amorphous gallium-zinc oxide (5:1 Ga:Zn), Ga atom (bonded to 4 O; to 5 O without the defect; 2.86 Å from the defect) at an O vacancy with one H 3.9 Å away (charge -1; as H on metal; the missing O was bonded to 2 Ga and 2 Zn; the metals nearest to the vacant site are Ga at 1.4 Å, Ga at 1.7 Å, Ga at 2.1 Å, Ga at 3.0 Å and Ga at 3.6 Å); r2SCAN meta-GGA (remark: not checked against measurements; a learned potential made the glass; metals trap two of the electrons; without the cell's charged background, about 0.2 eV higher per unit of positive charge; with the core hole its sign may differ); Ga 1s BE shift (initial state only) vs. mean Ga BE of the defect-free film: -0.43 eV; initial-state contribution to the Ga 1s binding energy shift, referenced to the same atom with no defect present: -0.04 eV
amorphous In-Ga-Zn oxide (In:Ga:Zn = 1:4:1), Ga atom (bonded to 4 O; 2.68 Å from the defect) at an O vacancy (charge +2; the missing O was bonded to 2 In and 1 Ga; nearest metals In at 2.3 Å, Ga at 2.7 Å, In at 2.8 Å, Ga at 3.1 Å and Ga at 3.3 Å); r2SCAN meta-GGA (remark: not checked against measurements; a learned potential made the glass; without the cell's charged background, about 0.2 eV higher per unit of positive charge; with the core hole its sign may differ); Ga 1s BE shift (initial state only) vs. mean Ga BE of the defect-free film: 0.32 eV; initial-state contribution to the Ga 1s binding energy shift, referenced to the same atom with no defect present: 0.16 eV
amorphous indium-gallium oxide (1:5 In:Ga), Ga atom (bonded to 4 O; 2.71 Å from the defect) at an O vacancy (charge +2; the missing O was bonded to 1 In and 2 Ga; nearest metals Ga at 2.2 Å, In at 2.3 Å, Ga at 2.7 Å, Ga at 2.9 Å and Ga at 3.3 Å); r2SCAN meta-GGA (remark: not checked against measurements; a learned potential made the glass; without the cell's charged background, about 0.2 eV higher per unit of positive charge; with the core hole its sign may differ); Ga 1s BE shift (initial state only) vs. mean Ga BE of the defect-free film: 0.30 eV; initial-state contribution to the Ga 1s binding energy shift, referenced to the same atom with no defect present: 0.41 eV
amorphous Ga-Zn oxide (Ga:Zn = 2:1), Ga atom (bonded to 4 O; 2.43 Å from the defect) at interstitial H (charge +1; as a hydroxyl; nearest metals Ga at 2.4 Å, Zn at 2.5 Å, Zn at 2.6 Å, Ga at 2.8 Å and Ga at 3.1 Å); r2SCAN meta-GGA (remark: not checked against measurements; a learned potential made the glass; without the cell's charged background, about 0.2 eV higher per unit of positive charge; with the core hole its sign may differ); Ga 1s BE shift (initial state only) vs. mean Ga BE of the defect-free film: 0.49 eV; initial-state contribution to the Ga 1s binding energy shift, referenced to the same atom with no defect present: 0.74 eV